Calculated properties

rhombohedral Ba2Pd6SnB (barium palladium tin boride) (#166) / DFT (r2SCAN) / reflectance (450 nm) 42 % / reflectance (550 nm) 53 % / reflectance (633 nm) 52 % / reflectance (650 nm) 50 %